Formula & Space group & Method & λ$_{dip}$ (reflectance) [nm] & R at the reflectance dip [%] \\
\hline
La$_{3}$IrPt$_{2}$ & C2/m & DFT-r2SCAN & 600 & 33 \\
CaMgAu & P4/nmm & DFT-r2SCAN & 750 & 65 \\
PrIrGe & Pnma & DFT-r2SCAN & 610 & 43 \\
MgIr3B2 & P6/mmm & DFT-r2SCAN & 730 & 37 \\
NiAs-type AlP & P63/mmc & DFT-r2SCAN & 400 & 42 \\
Y$_{2}$CuZn$_{3}$Al$_{4}$ & P$\bar{4}$m2 & DFT-r2SCAN & 660 & 51 \\
Y$_{5}$Al$_{2}$Bi & I4/mcm & DFT-r2SCAN & 460 & 36 \\
Pd$_{3}$BBi & Pm$\bar{3}$m & DFT-r2SCAN & 670 & 38 \\
Ca5GaAl4Si5 & P-6m2 & DFT-r2SCAN & 700 & 34 \\
Ac$_{2}$GeTe & R$\bar{3}$m & r2SCAN+rVV10 & 580 & 26 \\
Y2InGe2 & P4/mbm & DFT-r2SCAN & 540 & 49 \\
Ni$_{2}$FeS$_{4}$ & Fd$\bar{3}$m & DFT-r2SCAN & 400 & 36 \\